First-principles data

Q: What does r2SCAN+rVV10 on rescaled r2SCAN geometries give for migration of the P interstitial in MoSi2 in I4/mmm (on the way P takes a site of Si and pushes that atom out) (remark: not checked against measurements)?
A: The diffusion barrier along [001] without ZPE correction is 1.34 eV and the activation energy for migration parallel to [001] including r2SCAN zero-point energy is 1.32 eV.